DFT results

Compound & Space group & System & Theory & Remark & Result \\
\hline
K2HgSnSe4 & #121 & - & DFT-PBEsol & - & lowest optical phonon frequency at Γ (imaginary shown as negative) 37.11 cm⁻¹; mean high-frequency relative permittivity 6.853; zero-frequency electronic refractive index (directional average) 2.618 \\
KLi2P & #225 & - & DFT-PBEsol & - & calculated Eg 2.02 eV \\
Zr2SiN & #166 & - & r2SCAN+rVV10 & doubtful: it includes the strain energy of another functional's geometry & formation energy per atom -1.22 eV atom⁻¹ \\
Na2ThSb2 & #164 & - & DFT (r2SCAN) & - & theoretical density 5.455 g/cm^3; nearest-neighbor distance averaged over all atoms 3.106 Å; unit-cell parameter a 4.778 Å; unit-cell edge length c 8.029 Å; average of the 7 shortest interatomic distances from the Sb site 3.175 Å \\
MgV2O2F8 & #12 & - & r2SCAN+D3(BJ) & doubtful: two programs disagree under rVV10 & unit-cell edge length c 7.506 Å; mean V NN distance 1.550 Å \\
MgZn2Sc2O6 & R3m & - & DFT (r2SCAN) & - & static dielectric constant ε0 13.8 \\
AgCu5 & P4/mmm & +1.5% uniaxial strain along [110] & PET-OMAD-S (machine-learned potential) & - & lowest optical phonon frequency at Γ (imaginary shown as negative) 79.61 cm⁻¹ \\
ordered Hg0.25Zn0.75Se & #160 & - & DD-RSH-CAM & - & calculated Eg 1.49 eV \\
PbZrO3 & #74 & - & DFT-PBEsol & - & lowest optical phonon frequency at Γ (imaginary shown as negative) -57.98 cm⁻¹ \\
Mg2SeI2 & #164 & - & r2SCAN+D4 & - & mh* (harmonic average over directions) 0.549 m0 \\
AgCu2AsSe4 & Pmn21 & - & DFT (r2SCAN) & - & bulk modulus B 61 GPa \\
K2SrMgP2 & #115 & - & DFT-PBEsol & - & cell volume per atom 29.4 Å³ per atom \\